DFT results

NbSiC2(11-20) surface (R3m), film thickness 4.8 Å
functional: optB88-vdW
remark: doubtful: it includes the strain energy of another functional's geometry
surface energy σ: 1.99 J m-2

Li2PdH4 (I4/mmm), (101) surface, 3.7 Å film
functional: PET-OMat-S (machine-learned potential)
surface energy σ: 0.24 J m-2

CuAl2-type chromium diantimonide(101) surface (I4/mcm), film thickness 6.5 Å
functional: MACE-MPA-0 (machine-learned potential)
surface energy σ: 0.48 J m-2

ScCu2InO4(11-20) surface (P-3m1), film thickness 6.4 Å
functional: WC
remark: doubtful: it includes the strain energy of another functional's geometry
surface energy σ: 1.09 J m-2